DFT results

Task: estimate the r2SCAN result for GaPTa2 (space group No. 194) (spin-unpolarized).
Answer: calculated density 11.39 g cm⁻³, cohesive energy Ec 5.93 eV atom⁻¹ and density of states at the Fermi energy 0.454 per eV per atom

Task: estimate the r2SCAN+U (on a learned potential's structures, which DFT didn't relax again where its forces were small, with any size correction from that potential's own relaxations) result for BiCa2CrO6 (space group No. 36) (ion: O, by: vacancy, directions: 1) (remark: here with no correction for the supercell's size).
Answer: O vacancy migration barrier along the lowest-energy path 0.54 eV

Q: What does r2SCAN give for Bi5Pt2 (space group No. 15)?
A: The magnetic moment per atom is 0.00 μB per atom.

Q: What does r2SCAN give for CdO6Pb2Te (space group No. 14)?
A: The ΔHf is -1.26 eV atom⁻¹.

Task: estimate the the study of a defect (r2SCAN, against HSE06's band edges) result for the Fe_i defect in O4SnZr (space group No. 65).
Answer: defect formation energy at mid-gap under the most favorable growth conditions 0.04 eV and interstitial formation energy at mid-gap (elemental reference) -0.04 eV

Q: What does r2SCAN give for Au4Mg5Zn4 (space group No. 87)?
A: The bulk elastic modulus is 82 GPa.

Task: estimate the HSE06 result for BiCl2NdO2 (space group No. 129) (remark: 4f levels left out).
Answer: computed minimum direct band gap 4.51 eV

Task: estimate the r2SCAN result for the neutral V_Al defect in chalcopyrite silver aluminum diselenide (space group No. 122).
Answer: vacancy-induced Δμ_tot 1 Bohr magnetons

Q: What does r2SCAN give for a (10-11) slab of Mn3NiZr2 (space group No. 166)?
A: The r²SCAN ΔE_ads(O) is -2.51 eV, the r²SCAN ΔE_ads(C) is 1.44 eV and the r2SCAN-calculated ΔΔE_ads(C − O) is 3.94 eV.

Task: estimate the r2SCAN result for a (1-10) slab of Ag15Ga16KS8Se24 (space group No. 1).
Answer: E_surf 0.39 J m⁻²

Q: What does r2SCAN give for HfN6Ta3 (space group No. 11)?
A: The magnetic moment per atom is 0.00 μB per atom.

Task: estimate the r2SCAN result for Lu2O2(O2) (space group C2/m).
Answer: magnetic moment per atom 0.00 μB per atom